HSE06 run on RbNaAg2Se2Te4 (C2, no. 5) (remark: doubtful) finished: m_e* = 0.26 m_0
r2SCAN run on MgCd3Sn2O8 (R-3m) finished: m_e* = 0.21 m_0
AM05 run on LiAg2La3O6 (C2/m, no. 12) finished: m_e* = 0.77 m_0
r²SCAN+D3(BJ) run on Ba2ScO3Cl (P4/nmm, no. 129) finished: m_e* = 0.58 m_0
r²SCAN+D3(BJ) run on ZnAgAsO4 (Cmcm, no. 63) finished: m_e* = 0.29 m_0
optB88-vdW run on Cu2ZnCl4 (I-42m) finished: m_e* = 0.31 m_0
r2SCAN run on Cs2CaThSe4 (P2/m) finished: m_e* = 0.64 m_0
r2SCAN run on Cu2ZnSiS2Se2 (C2) finished: m_e* = 0.18 m_0
r2SCAN run on CaZrO3 (R-3c, no. 167) finished: m_e* = 0.73 m_0
LDA run on Mg3Cd4S5Se2 (R3m, no. 160) finished: m_e* = 0.14 m_0
HSE06 run on CoZn3Te4 (P-42m, no. 111) (remark: doubtful) finished: m_e* = 1.52 m_0
PBEsol run on CsAuCdTe2 (Cmme) (remark: doubtful) finished: m_e* = 0.38 m_0